Computed values

When a (213̄1) slab of Sr₄HfO₆ in R3̄c, #167 is calculated with r2SCAN, the E_surf is 1.03 J m-2.
When a (010) slab of PtCdAl₂ in Cmcm, #63 is calculated with r2SCAN, the E_surf is 1.02 J m-2.
We ran r2SCAN on a (112̄0) slab of LiTi₂Ir₃ in P3̄m1, #164 and found that its E_surf is 2.53 J m-2.
When a (111) slab of Sc₂PdGe in Fm3̄m, #225 is calculated with r2SCAN, the E_surf is 1.24 J m-2.
When the (310) surface of Co5SiB2 in I4/mcm is calculated with r2SCAN, the E_surf is 2.59 J m-2.
We ran r2SCAN+rVV10 on a (001) slab of Sb₄O(NO₃)(PO₄)₃ in Cm, #8 and found that its E_surf is 0.34 J m-2.
When a (131) slab of Hf₄GaN₂ in Cmcm, #63 is calculated with PBEsol, the E_surf is 2.09 J m-2.
We ran r2SCAN on a (101̄1) slab of Ba₂Nb₁₅O₃₂ in R3̄, #148 and found that its E_surf is 1.30 J m-2.
We ran r2SCAN on a (011̄8) slab of PrMg₂Ni₈Pd in R3̄m, #166 and found that its E_surf is 1.76 J m-2.
When a (211) slab of Y₂Zn₅Si in P2₁/m, #11 is calculated with r2SCAN+rVV10, the E_surf is 1.33 J m-2.
We ran r2SCAN on a (110) slab of InF₃ in Cmcm, #63 (different surface termination) and found that its E_surf is 0.43 J m-2.
When a (101̄3) slab of In₂Ga₄O₉ in P3̄c1, #165 is calculated with r2SCAN, the E_surf is 1.45 J m-2.
We ran r2SCAN on the (-132) surface of PbMg8Hg3S12 in P1 and found that its E_surf is 0.48 J m-2.
When a (011̄) slab of ordered CuIn₀.₅Al₀.₅SeS in P1, #1 is calculated with r2SCAN, the E_surf is 0.49 J m-2.
When a (331) slab of pyrochlore-type La₂Zr₂O₇ is calculated with r2SCAN+rVV10, the E_surf is 1.44 J m-2.
We ran r2SCAN on a (201̄) slab of K₂AuHg in P2₁/m, #11 and found that its E_surf is 0.22 J m-2.
We ran r2SCAN on a (010) slab of Sc₈As₄Se₃ in C2/m, #12 and found that its E_surf is 0.67 J m-2.
When the (110) surface of UB12 in Fm-3m is calculated with r2SCAN, the E_surf is 3.33 J m-2.
We ran r2SCAN+rVV10 on a (0001) slab of KIn₂Bi₂ in P6̄m2, #187 and found that its E_surf is 0.41 J m-2.
When the (20-21) surface of CoIr in P-6m2 is calculated with r2SCAN, the E_surf is 2.55 J m-2.
When the (10-12) surface of Ca2Pt8P in P-6m2 is calculated with r2SCAN, the E_surf is 1.39 J m-2.
We ran r2SCAN+rVV10 on a (0001) slab of CsCu₃O₂ in P3̄m1, #164 (remark: may be polar) and found that its E_surf is 0.75 J m-2.
When a (112) slab of Sr₈Al₁₁SbO₂₄Se₂ in P4̄, #81 is calculated with r2SCAN, the E_surf is 1.00 J m-2.
When a (110) slab of B20 NiSi (NSP calculation) is calculated with r2SCAN, the E_surf is 1.03 J m-2.